Lu3 Sc5 Te1 [P-62m, #189]
functional: LAK
remark: doubtful: it includes the strain energy of another functional's geometry
energy of mixing from Lu8Te and Sc8Te in the P-62m structure: 3.371 meV/atom